When CrB-type YSi (rich: Si) is calculated with r²SCAN+rVV10, the surface energy of the most stable facet and termination in the Si-rich limit is 1.24 J/m² and the electron work function for the energetically most favorable surface orientation and termination in the silicon-rich limit is 2.43 eV.